With revPBE, we obtain for a (110) surface slab of MnRh (~8 Å thick, outermost Mn replaced by Re) a DOS near E_F (about ±0.2 eV) of 1.187 states/eV per atom, a spin polarization around the Fermi energy of 13.53 % and a largest single-site spin moment (m_max) of 2.969 μB.